Computed values

cubic perovskite CsCdF3 [Pm-3m], Hg substituting for Cd, 1 in 8 by DFT-PBE (remark: doubtful) -> substitutional energy 2.16 eV
trigonal WSSe [P3m1], substitutional antimony impurity at the selenium site (site 2 of 4), substitution level 1/12 by DFT-PBEsol (remark: doubtful: it includes the strain energy of another functional's geometry) -> substitutional energy 2.34 eV
GaAl5P4Sb2 [P1], Ge substituting for Sb (next to 4 Al), 1 in 4 by DFT-r2SCAN (remark: doubtful) -> substitutional energy 0.50 eV
C15 CaIr2 [Fd-3m], Ni substituting for Ir, 1 in 16 by DFT-PBEsol -> substitutional energy 0.07 eV
rhombohedral Y$_2$CoAgBi$_2$ [R3m], substitutional lanthanum impurity at the yttrium site (next to 1 Co), substitution level 1/8 by DFT-PBEsol -> substitutional energy -0.08 eV
trigonal Mg$_3$S$_2$Te [P3m1], substitutional aluminum impurity at the magnesium site (next to 1 S and 3 Te), substitution level 1/12 by DFT (LDA) (remark: doubtful: it includes the strain energy of another functional's geometry) -> substitutional energy 1.62 eV
triclinic SnGe$_4$Si$_7$ [P1], substitutional arsenic impurity at the germanium site (site 1 of 4), substitution level 1/8 by PW91 (remark: doubtful: it includes the strain energy of another functional's geometry) -> substitutional energy 0.18 eV
tetragonal LiRhO$_2$ [I4$_1$/amd], substitutional cadmium impurity at the lithium site, substitution level 1/8 by DFT-PBE -> substitutional energy 3.85 eV
GeSiO4 [Cmmm], In substituting for Si, 1 in 4 by DFT-PBEsol (remark: doubtful) -> substitutional energy 6.24 eV
GaP [P3m1], Mg substituting for Ga, 1 in 18 by DFT-r2SCAN (remark: doubtful) -> substitutional energy 0.70 eV
rhombohedral ordered Sc$_{0.75}$In$_{0.25}$N [R-3m], substitutional lead impurity at the indium site, substitution level 1/4 by DFT (LDA) (remark: doubtful: it includes the strain energy of another functional's geometry) -> substitutional energy 2.13 eV
trigonal HfZrTiN$_3$ [P3m1], substitutional bismuth impurity at the hafnium site, substitution level 1/4 by DFT-PBE (remark: doubtful: it includes the strain energy of another functional's geometry) -> substitutional energy 7.36 eV
Cd3TeS2 [Cm], Sb substituting for Te, 1 in 6 by DFT-PBEsol (remark: doubtful) -> substitutional energy 1.89 eV
tetragonal PdZnAl$_4$ [I422], substitutional gallium impurity at the zinc site, substitution level 1/4 by DFT-PBE -> substitutional energy 0.10 eV
trigonal ordered GaTe$_{0.25}$Se$_{0.75}$ [P3m1], substitutional zinc impurity at the gallium site (site 2 of 4), substitution level 1/16 by PBE+D3(BJ) (remark: doubtful) -> substitutional energy 0.58 eV
orthorhombic calcium zirconium sulfide (CaZrS$_3$) [Pnma], substitutional phosphorus impurity at the sulfur site (next to 2 Zr), substitution level 1/24 by DFT (LDA) (remark: doubtful: it includes the strain energy of another functional's geometry) -> substitutional energy 2.60 eV
RhTe2 [Pa-3], P substituting for Te, 1 in 16 by DFT-r2SCAN -> substitutional energy 0.12 eV
CsCl-type ruthenium aluminide, substitutional silver impurity at the ruthenium site, substitution level 1/16 by DFT-PBE -> substitutional energy 0.55 eV
orthorhombic LaTiNO$_2$ [I2$_1$2$_1$2$_1$], substitutional yttrium impurity at the lanthanum site, substitution level 1/6 by DFT-r2SCAN -> substitutional energy 0.29 eV
trigonal ordered GaP$_{0.5}$Sb$_{0.5}$ [P3m1], substitutional magnesium impurity at the gallium site (next to 3 P and 1 Sb), substitution level 1/18 by DFT-r2SCAN -> substitutional energy -0.74 eV
zincblende indium phosphide [F-43m], substitutional silicon impurity at the indium site, substitution level 1/16 by PET-MAD-S 1.6+D3(BJ) (machine-learned potential) -> substitutional energy 0.61 eV
InGaAl2Sb4 [P1], Pb substituting for In, 1 in 4 by DFT (LDA) (remark: doubtful: it includes the strain energy of another functional's geometry) -> substitutional energy 0.91 eV
trigonal GaAlAsSb [P3m1], substitutional tellurium impurity at the antimony site, -2% biaxial strain in the (0001) plane (indexed on the ordered cell), 1 in 9 by DFT (LDA) (remark: doubtful) -> substitutional energy 0.20 eV
ordered In$_{0.25}$Ga$_{0.75}$Se, substitutional mercury impurity at the indium site in a sheet, substitution level 1/4 by PBEsol+D3 (remark: doubtful: it includes the strain energy of another functional's geometry) -> substitutional energy 1.32 eV